HSE06 hybrid DFT predicts that In4O4TeSe (Cmmm) has a calculated band gap of 0.0 eV.
DFT (PBEsol) predicts that Ag5Ge2 (R-3m) (+1% biaxial strain in the (10-10) plane) has a calculated band gap of 0.0 eV.
DFT (PBE) gives HfSnO4 (P21/m) a calculated band gap of 2.5 eV.
DFT-LDA gives LiFeP (P4/nmm) (+4.5% uniaxial strain along [110]) a calculated band gap of 0.0 eV.
GLLB-SC gives InGaSe2 (P3m1) (+0.75% biaxial strain in the (0001) plane) a calculated band gap of 1.0 eV.
B3LYP predicts that SnMoS3Se (P3m1) (at 6 GPa) has a calculated band gap of 0.0 eV.
GLLB-SC predicts that spinel magnesium indium oxide (at 10 GPa) has a calculated band gap of 4.6 eV.
HSE06@PBE predicts that In2GaAlO6 (R3) (-4.5% biaxial strain in the (0001) plane) has a calculated band gap of 4.1 eV.